DFT results

| Crystal | Symmetry | Case | Method | Remark | LTC at 300 K with the defect modelled solely by its mass difference ΔM [W/mK] |
|---|---|---|---|---|---|
| 4H-SiC | P6₃mc, hexagonal | W_{C}, 4H polytype, hexagonal (h) C site, charge +2, W relaxed off the site, like an interstitial beside a vacancy, no free-carrier scattering, 1e20 defects/cm³, averaged over directions | PBEsol (partly with r2SCAN force constants) + T-matrix and Boltzmann transport | the same calculation in r2SCAN missed its lab check on dopants that give free carriers; from a small supercell, whose images affect the defect strongly | 127 |